First-principles data

DFT-r2SCAN run on Ba2Mg4AgGe3 (space group P-4m2, No. 115) finished: states at the Fermi level = 0.20 per eV per atom